Calculated properties

1. silicon (111) surface terminated with one CH<sub>3</sub> group per outermost atom, band of the umbrella of CH3 bonded to Si (9 modes per cell), computational cell 1.2 nm² in area: r2SCAN+rVV10 intensity-weighted average harmonic wavenumber 1269 cm^-1, harmonic frequency with H replaced by D 982 cm^-1
2. amorphous SiO2 with 4.1 OH per nm², band of the skeletal bend at Si bonded to C and three O (the lower in wavenumber of 2 such; 2 modes per cell) at the reacting site after the step O-H* + SiPh(OMe)3 → O-SiPh(OMe)2* + MeOH, 1.5 nm² cell: rev-vdW-DF2 (remark: such values missed their lab check in r2SCAN+rVV10; one small patch, and a learned potential made the glass; the product may have lower forms; less sure, as it couples to atoms that were held) intensity-weighted average harmonic wavenumber 476 cm^-1
3. (001) facet of monoclinic HfO<sub>2</sub> hydroxylated to 7.6 bridging OH sites per nm², band of the Si-O stretch of O bonded to two Hf and Si (mixed with the skeletal bend at Si bonded to three C and O; one mode per cell) at the reacting site after the step O-H* + SiMe3(NMe2) → O-SiMe3* + HNMe2, computational cell 1.1 nm² in area: PBEsol (remark: such values missed their lab check in r2SCAN+rVV10; the product may have lower forms) harmonic vibrational frequency 857 cm^-1
4. β-Si<sub>3</sub>N<sub>4</sub>(0001) with 6.0 NH<sub>2</sub>/nm² and 6.0 NH/nm², loss peak (mostly the antisymmetric N-H stretch of weakly hydrogen-bonded NH2 bonded to Si) in the infrared difference spectrum (after less before, reacting groups only, field normal to the surface, 20 cm-1 line width) of the step N-H* + Hf(NEtMe)4 → N-Hf(NEtMe)3* + HNEtMe, computational cell 1.5 nm² in area: r2SCAN+rVV10 (remark: such values missed their lab check in r2SCAN+rVV10; the product may have lower forms) harmonic vibrational frequency 3601 cm^-1